Relaxed structures from a DFT study of interstitial F at the Ga core of the 30° Shockley partial in GaAs (F-43m)

They can include metastable forms and reference structures, such as a clean host or a free molecule. Learned potentials proposed many of the starting structures, and made any amorphous part.

The defect in the dipole's cell (As288FGa288, charge -2, net moment 1 μB), relaxed in r2SCAN:
577
Lattice="21.4436 -19.6645 0.9696 20.3312 19.6645 -0.8532 0 0 16.0337" pbc="T T T"
As 12.492 9.398 -0.358
Ga 28.73 10.244 -0.275
As 17.191 6.126 -0.186
Ga 19.507 6.94 -0.151
Ga 26.455 6.955 -0.203
As 19.489 9.395 -0.162
As 26.431 9.4 -0.203
Ga 14.824 10.207 -0.232
Ga 21.805 10.215 -0.153
As 14.851 12.672 -0.204
Ga 24.211 3.679 -0.099
As 24.153 6.129 -0.149
As 21.812 12.667 -0.115
Ga 17.183 13.484 -0.127
Ga 24.127 13.494 -0.138
As 24.161 15.943 -0.06
Ga 15.15 0.385 0.03
As 17.24 15.943 -0.037
Ga 19.575 16.775 -0.008
As 12.89 -0.442 0.065
Ga 26.852 -2.863 0.233
Ga 12.953 -2.895 0.255
As 29.293 -6.944 0.404
As 31.64 -3.602 0.385
Ga 10.733 -6.252 0.457
Ga 31.623 -6.09 0.495
As 10.719 -3.852 0.462
As 8.4 -6.993 0.612
Ga 6.137 -2.867 0.754
Ga 33.999 -2.861 0.836
As 6.222 -0.417 0.983
Ga 3.967 0.406 0.989
As 41.174 -0.425 1.118
As 34.248 -0.408 1.211
Ga 38.898 0.417 1.179
As 4.235 2.864 1.23
Ga 6.613 3.633 1.335
As 6.649 6.11 1.401
Ga 34.521 3.771 1.472
As 34.535 6.205 1.527
As 32.196 3.065 1.605
Ga 8.991 6.905 1.565
Ga 11.326 10.24 1.62
Ga 32.135 0.663 1.696
As 11.414 2.773 1.692
As 13.684 6.113 1.72
Ga 29.913 6.998 1.686
As 29.9 9.432 1.703
Ga 13.721 3.644 1.792
Ga 27.667 3.694 1.836
As 27.622 6.144 1.794
Ga 16.006 6.933 1.802
As 15.997 9.395 1.784
As 22.963 9.394 1.847
Ga 18.321 10.209 1.84
Ga 25.272 10.217 1.811
As 25.27 12.66 1.847
As 9.49 -0.625 1.913
As 30.007 -0.437 1.891
As 18.434 2.855 1.901
As 25.379 2.858 1.911
Ga 20.738 3.673 1.916
As 20.68 6.125 1.86
Ga 22.988 6.944 1.854
As 18.338 12.667 1.877
Ga 20.66 13.488 1.899
Ga 18.585 0.403 2.039
Ga 25.521 0.407 2.019
As 20.706 15.942 1.983
Ga 23.028 16.778 1.967
As 16.307 -0.423 2.057
As 23.224 -0.419 2.053
Ga 11.695 0.327 2.061
As 18.724 -16.785 2.216
Ga 21.048 -15.959 2.191
As 21.045 -3.685 2.186
Ga 16.405 -2.873 2.19
Ga 23.354 -2.871 2.192
As 21.111 -13.503 2.259
Ga 16.512 -12.657 2.307
Ga 23.438 -12.69 2.277
As 16.508 -10.213 2.329
As 23.455 -10.231 2.297
Ga 18.819 -9.401 2.289
Ga 25.783 -9.426 2.35
As 18.793 -6.951 2.267
As 25.77 -6.964 2.313
Ga 14.164 -6.152 2.325
Ga 21.104 -6.138 2.256
As 14.12 -3.707 2.259
As 28.049 -3.684 2.284
Ga 30.375 -2.853 2.312
Ga 11.891 -9.452 2.444
As 11.883 -7.029 2.449
Ga 28.094 -6.147 2.382
As 30.45 -10.272 2.489
As 32.789 -6.941 2.54
Ga 9.572 -2.975 2.46
Ga 7.244 -6.171 2.636
As 7.256 -3.743 2.713
Ga 35.129 -6.159 2.76
As 35.177 -3.693 2.847
Ga 37.533 -2.885 2.943
As 2.798 -0.424 2.97
Ga 0.533 0.417 3.032
Ga 7.539 0.315 3.054
As 37.711 -0.421 3.16
Ga 35.431 0.424 3.274
As 7.804 2.789 3.345
As 35.594 2.89 3.463
F 32.197 0.659 3.623
Ga 10.176 3.558 3.635
As 10.166 6.056 3.599
Ga 33.387 6.996 3.561
As 12.494 9.399 3.65
Ga 31.078 3.785 3.688
As 31.07 6.216 3.682
Ga 12.487 6.918 3.698
Ga 28.738 10.242 3.723
As 14.935 2.844 3.834
As 28.828 2.874 3.842
As 17.191 6.125 3.821
Ga 26.459 6.959 3.804
As 19.489 9.394 3.845
As 26.435 9.404 3.802
Ga 14.823 10.213 3.775
As 14.845 12.68 3.806
As 21.914 2.854 3.931
Ga 17.243 3.668 3.884
Ga 24.211 3.678 3.908
As 24.157 6.129 3.856
Ga 19.507 6.939 3.856
Ga 21.805 10.214 3.855
As 21.814 12.666 3.891
Ga 17.178 13.488 3.883
Ga 24.129 13.495 3.866
As 24.166 15.942 3.941
Ga 15.118 0.391 4.033
Ga 22.047 0.402 4.04
Ga 28.965 0.421 3.954
As 17.23 15.947 3.974
Ga 19.565 16.777 4.001
As 12.852 -0.441 4.102
As 19.756 -0.417 4.056
As 26.678 -0.418 4.054
As 22.188 -16.786 4.185
Ga 17.581 -15.956 4.237
Ga 24.533 -15.967 4.207
As 17.572 -3.688 4.203
As 24.537 -3.69 4.22
Ga 19.87 -2.868 4.177
As 17.641 -13.499 4.3
As 24.593 -13.507 4.282
Ga 19.959 -12.683 4.27
As 19.971 -10.226 4.292
Ga 15.35 -9.403 4.345
Ga 22.29 -9.413 4.296
As 15.326 -6.959 4.327
As 22.272 -6.956 4.271
Ga 17.628 -6.137 4.271
Ga 24.591 -6.148 4.3
Ga 12.947 -2.892 4.255
Ga 26.853 -2.868 4.256
Ga 26.938 -12.718 4.364
As 13.048 -10.236 4.436
As 26.957 -10.245 4.367
As 29.295 -6.944 4.414
Ga 10.72 -6.199 4.449
As 31.643 -3.587 4.412
Ga 29.288 -9.425 4.468
Ga 31.624 -6.083 4.508
As 10.692 -3.782 4.458
As 8.402 -6.989 4.611
Ga 6.145 -2.866 4.754
Ga 34.021 -2.875 4.868
As 6.242 -0.426 5.001
Ga 3.989 0.402 4.973
As 41.137 -0.422 5.134
Ga 38.854 0.417 5.199
As 4.244 2.861 5.232
As 34.391 -0.452 5.336
Ga 6.629 3.618 5.339
As 6.654 6.101 5.407
Ga 32.269 0.658 5.545
Ga 34.534 3.781 5.514
As 34.543 6.212 5.552
Ga 8.993 6.905 5.569
Ga 11.325 10.241 5.628
As 9.416 -0.58 5.738
As 11.415 2.774 5.705
As 32.225 3.059 5.717
As 13.684 6.114 5.728
Ga 29.908 7.01 5.703
As 29.897 9.444 5.711
Ga 13.717 3.645 5.803
Ga 27.661 3.697 5.845
As 27.62 6.147 5.801
Ga 16.006 6.934 5.809
As 15.999 9.395 5.789
Ga 18.323 10.209 5.845
Ga 25.274 10.219 5.817
As 18.433 2.855 5.909
As 25.373 2.859 5.918
Ga 20.738 3.672 5.924
As 20.68 6.125 5.867
Ga 22.989 6.945 5.86
As 22.965 9.395 5.853
As 18.341 12.666 5.881
As 25.273 12.664 5.852
Ga 20.663 13.489 5.903
As 30.143 -0.394 6.021
Ga 18.577 0.403 6.042
Ga 25.491 0.407 6.034
As 20.713 15.943 5.984
Ga 23.035 16.781 5.966
As 16.292 -0.419 6.058
As 23.204 -0.422 6.062
Ga 11.604 0.314 6.086
As 18.714 -16.785 6.225
Ga 21.041 -15.96 6.197
As 21.041 -3.686 6.196
Ga 16.398 -2.87 6.197
Ga 23.348 -2.873 6.201
As 21.108 -13.503 6.268
Ga 16.517 -12.653 6.322
Ga 23.436 -12.688 6.285
As 16.51 -10.209 6.343
As 23.455 -10.228 6.305
Ga 18.82 -9.399 6.301
As 25.775 -6.959 6.321
As 18.792 -6.95 6.279
Ga 14.158 -6.142 6.333
Ga 21.102 -6.138 6.266
As 14.111 -3.697 6.267
As 28.064 -3.673 6.299
Ga 25.785 -9.423 6.355
As 11.868 -6.996 6.446
Ga 28.1 -6.138 6.392
Ga 30.393 -2.837 6.357
As 30.45 -10.273 6.497
Ga 11.883 -9.426 6.451
Ga 9.546 -2.868 6.464
As 32.788 -6.941 6.552
Ga 7.247 -6.164 6.637
As 7.259 -3.738 6.717
Ga 35.13 -6.163 6.781
As 35.174 -3.702 6.885
Ga 37.53 -2.888 6.964
As 2.816 -0.42 6.958
Ga 0.55 0.417 7.025
Ga 7.617 0.306 7.078
As 37.732 -0.428 7.217
Ga 35.467 0.444 7.374
As 7.807 2.79 7.362
As 35.616 2.904 7.497
Ga 10.172 3.57 7.637
As 10.168 6.065 7.607
Ga 33.378 7.011 7.578
Ga 31.052 3.799 7.735
As 31.061 6.229 7.698
Ga 12.489 6.922 7.705
As 12.496 9.401 7.658
Ga 28.733 10.256 7.727
As 14.933 2.847 7.842
As 17.191 6.126 7.829
Ga 26.457 6.959 7.815
As 26.434 9.406 7.81
Ga 14.828 10.206 7.784
As 14.856 12.669 7.815
As 21.912 2.854 7.94
As 28.802 2.895 7.857
Ga 17.241 3.669 7.892
Ga 24.211 3.68 7.919
As 24.154 6.131 7.865
Ga 19.507 6.941 7.864
As 19.49 9.396 7.853
Ga 21.806 10.216 7.861
As 21.815 12.669 7.898
Ga 17.188 13.481 7.889
Ga 24.13 13.498 7.87
As 24.165 15.946 7.948
As 26.66 -0.415 8.048
Ga 15.103 0.392 8.038
Ga 28.934 0.449 7.975
As 17.249 15.937 7.978
Ga 19.583 16.773 8.008
As 12.833 -0.433 8.105
As 19.739 -0.416 8.066
Ga 22.032 0.402 8.051
As 22.192 -16.786 8.186
Ga 24.536 -15.967 8.204
As 17.563 -3.684 8.213
As 24.535 -3.69 8.227
Ga 19.862 -2.868 8.186
Ga 17.596 -15.949 8.255
As 17.648 -13.495 8.314
As 24.595 -13.507 8.287
Ga 19.964 -12.68 8.282
As 19.975 -10.225 8.301
Ga 22.293 -9.412 8.305
As 15.318 -6.952 8.336
As 22.273 -6.956 8.278
Ga 17.622 -6.134 8.28
Ga 24.592 -6.147 8.307
Ga 12.935 -2.879 8.266
Ga 26.849 -2.865 8.263
Ga 26.938 -12.714 8.362
As 13.038 -10.215 8.446
As 26.956 -10.243 8.372
Ga 15.345 -9.397 8.355
As 29.293 -6.945 8.424
As 31.645 -3.599 8.433
Ga 29.287 -9.424 8.474
Ga 10.709 -6.165 8.452
Ga 31.622 -6.086 8.52
As 10.672 -3.743 8.453
As 8.4 -6.979 8.614
Ga 6.145 -2.871 8.757
Ga 34.004 -2.811 8.882
As 6.246 -0.42 8.986
Ga 3.988 0.41 8.971
As 41.202 -0.429 9.143
Ga 38.935 0.415 9.202
As 4.242 2.869 9.235
As 34.156 -0.363 9.296
Ga 6.62 3.644 9.332
As 6.65 6.119 9.41
Ga 34.495 3.762 9.531
As 34.533 6.199 9.557
Ga 8.993 6.914 9.574
Ga 11.329 10.242 9.636
As 11.413 2.786 9.71
As 32.192 3.012 9.704
As 13.686 6.118 9.736
Ga 29.896 7.039 9.705
As 29.889 9.468 9.717
As 9.42 -0.558 9.817
Ga 13.718 3.65 9.811
As 27.617 6.152 9.813
Ga 16.009 6.934 9.819
As 16.002 9.394 9.8
Ga 25.273 10.222 9.824
As 18.428 2.855 9.917
As 25.372 2.863 9.931
Ga 20.734 3.672 9.931
Ga 27.662 3.699 9.878
As 20.678 6.126 9.876
Ga 22.987 6.946 9.869
As 22.963 9.396 9.861
Ga 18.325 10.21 9.856
As 18.345 12.667 9.894
As 25.271 12.666 9.859
Ga 20.668 13.49 9.914
As 30.038 -0.407 9.987
Ga 25.493 0.41 10.039
As 20.719 15.944 9.999
Ga 23.044 16.781 9.979
As 16.267 -0.416 10.073
As 23.205 -0.421 10.066
Ga 11.608 0.333 10.092
Ga 18.558 0.403 10.053
As 18.737 -16.786 10.234
Ga 21.055 -15.959 10.205
As 21.041 -3.687 10.202
Ga 16.388 -2.866 10.208
Ga 23.348 -2.873 10.209
As 21.116 -13.503 10.276
Ga 16.508 -12.659 10.33
Ga 23.441 -12.689 10.292
As 16.508 -10.213 10.347
As 23.456 -10.231 10.313
Ga 18.818 -9.402 10.307
As 18.792 -6.952 10.284
As 25.769 -6.963 10.329
Ga 14.151 -6.135 10.344
Ga 21.102 -6.139 10.273
As 14.098 -3.691 10.278
As 28.046 -3.683 10.307
Ga 30.362 -2.826 10.348
Ga 25.783 -9.424 10.362
Ga 28.092 -6.143 10.4
Ga 32.162 0.669 10.392
As 30.452 -10.266 10.505
Ga 11.873 -9.395 10.461
As 11.85 -6.958 10.461
Ga 9.534 -2.858 10.473
As 32.794 -6.941 10.558
Ga 7.246 -6.17 10.644
As 7.259 -3.744 10.719
Ga 35.135 -6.157 10.775
As 35.192 -3.696 10.861
Ga 37.55 -2.892 10.959
As 2.852 -0.419 10.983
Ga 7.565 0.362 11.018
Ga 0.577 0.415 11.052
As 37.778 -0.437 11.175
Ga 35.502 0.371 11.263
As 7.788 2.822 11.359
As 35.622 2.858 11.477
Ga 10.162 3.581 11.633
As 10.164 6.072 11.614
Ga 33.377 7.019 11.571
Ga 31.078 3.869 11.709
As 31.049 6.281 11.698
Ga 12.49 6.92 11.714
As 12.497 9.4 11.667
Ga 28.732 10.259 11.742
As 17.19 6.124 11.84
Ga 26.453 6.968 11.82
As 26.431 9.414 11.819
Ga 14.827 10.211 11.791
As 14.852 12.676 11.819
As 14.929 2.846 11.852
As 21.907 2.855 11.947
As 28.838 2.874 11.861
Ga 17.241 3.666 11.904
Ga 24.203 3.682 11.925
As 24.152 6.133 11.873
Ga 19.507 6.939 11.874
As 19.49 9.394 11.863
Ga 21.807 10.215 11.872
As 21.818 12.669 11.909
Ga 17.185 13.484 11.9
Ga 24.135 13.496 11.883
Ga 28.904 0.394 12
As 17.243 15.941 11.991
As 24.172 15.947 11.963
Ga 19.577 16.775 12.018
As 12.798 -0.44 12.122
As 19.744 -0.417 12.064
As 26.624 -0.419 12.073
Ga 15.082 0.393 12.065
Ga 22.031 0.403 12.051
As 22.199 -16.786 12.199
Ga 24.539 -15.967 12.214
As 17.568 -3.686 12.214
As 24.529 -3.695 12.236
Ga 19.865 -2.868 12.191
Ga 17.588 -15.959 12.252
As 17.648 -13.502 12.316
As 24.597 -13.506 12.297
Ga 19.963 -12.684 12.287
As 19.974 -10.228 12.308
Ga 22.291 -9.415 12.312
As 15.323 -6.953 12.337
As 22.27 -6.959 12.287
Ga 24.589 -6.15 12.316
Ga 17.626 -6.135 12.284
Ga 12.934 -2.882 12.288
Ga 26.84 -2.865 12.271
Ga 26.936 -12.704 12.37
As 13.044 -10.213 12.438
As 26.957 -10.235 12.38
Ga 15.35 -9.395 12.358
As 29.298 -6.941 12.43
As 31.656 -3.587 12.42
Ga 29.29 -9.42 12.483
Ga 10.691 -6.136 12.482
Ga 31.626 -6.076 12.521
As 10.647 -3.695 12.484
As 8.392 -6.974 12.63
Ga 6.164 -2.898 12.768
Ga 34.036 -2.851 12.865
Ga 32.245 0.664 12.88
As 6.313 -0.44 12.961
Ga 4.038 0.41 12.995
As 41.174 -0.425 13.15
Ga 38.895 0.415 13.211
As 4.247 2.871 13.248
As 34.363 -0.431 13.28
Ga 6.611 3.667 13.341
As 6.649 6.133 13.418
Ga 34.514 3.769 13.489
As 34.541 6.203 13.547
As 32.229 2.992 13.649
Ga 8.994 6.913 13.587
Ga 11.328 10.241 13.643
As 11.393 2.79 13.71
As 13.681 6.111 13.747
Ga 29.891 7.042 13.718
As 29.889 9.467 13.732
Ga 13.715 3.641 13.822
Ga 27.654 3.703 13.838
As 27.612 6.155 13.815
Ga 16.005 6.932 13.828
As 15.998 9.394 13.808
Ga 25.271 10.216 13.838
As 18.433 2.855 13.927
As 25.366 2.863 13.932
Ga 20.737 3.672 13.942
As 20.679 6.125 13.886
Ga 22.988 6.944 13.879
As 22.962 9.393 13.873
Ga 18.323 10.209 13.865
As 18.343 12.666 13.901
As 25.266 12.659 13.876
Ga 20.666 13.49 13.923
As 30.233 -0.348 13.967
Ga 25.458 0.41 14.047
As 20.716 15.944 14.006
Ga 23.04 16.781 13.99
As 16.3 -0.421 14.066
As 23.182 -0.424 14.077
Ga 11.584 0.349 14.104
Ga 18.582 0.403 14.054
As 18.73 -16.786 14.238
Ga 21.053 -15.96 14.213
As 21.039 -3.689 14.21
Ga 16.401 -2.871 14.211
Ga 23.345 -2.875 14.216
As 21.114 -13.503 14.284
Ga 16.514 -12.657 14.33
Ga 23.441 -12.688 14.301
As 23.458 -10.228 14.322
Ga 18.819 -9.401 14.314
As 18.792 -6.952 14.291
As 25.778 -6.956 14.337
Ga 14.16 -6.147 14.347
Ga 21.101 -6.14 14.281
As 14.115 -3.704 14.281
As 28.07 -3.663 14.306
Ga 30.389 -2.786 14.331
As 16.51 -10.212 14.352
Ga 25.787 -9.42 14.373
As 11.867 -6.994 14.446
Ga 28.104 -6.13 14.405
As 30.452 -10.268 14.514
Ga 11.881 -9.422 14.454
As 32.791 -6.942 14.562
Ga 9.543 -2.965 14.568
Ga 7.241 -6.185 14.666
Ga 35.132 -6.165 14.787
As 7.243 -3.757 14.752
As 35.184 -3.704 14.878
Ga 37.536 -2.887 14.972
As 2.844 -0.418 14.978
Ga 0.567 0.415 15.044
Ga 7.392 0.377 15.026
As 9.583 -0.607 15.082
As 37.734 -0.426 15.204
Ga 35.467 0.444 15.289
As 7.767 2.819 15.357
As 35.617 2.902 15.475
Ga 31.056 3.794 15.643
As 10.159 6.057 15.626
Ga 33.381 7.001 15.568
Ga 10.159 3.558 15.656
As 31.063 6.224 15.682
Ga 12.484 6.916 15.724
As 28.804 2.897 15.846
Ga 28.931 0.449 15.888
As 14.937 2.839 15.86
Ga 17.243 3.669 15.91
As 26.659 -0.414 16.038
As 21.913 2.853 15.959
As 19.746 -0.418 16.082
Ga 22.036 0.401 16.074
As 22.194 -16.787 16.208
Ga 24.537 -15.969 16.229
As 17.57 -3.688 16.224
As 24.537 -3.689 16.242
Ga 19.867 -2.869 16.201
Ga 17.597 -15.951 16.259
As 17.647 -13.495 16.323
As 24.595 -13.508 16.306
Ga 19.963 -12.68 16.295
As 19.974 -10.225 16.317
Ga 22.293 -9.412 16.321
As 15.323 -6.96 16.347
As 22.273 -6.956 16.294
Ga 17.626 -6.138 16.293
Ga 24.593 -6.147 16.323
Ga 26.936 -12.712 16.388
As 13.042 -10.228 16.444
As 26.955 -10.241 16.393
Ga 15.348 -9.404 16.365
Ga 29.288 -9.424 16.492
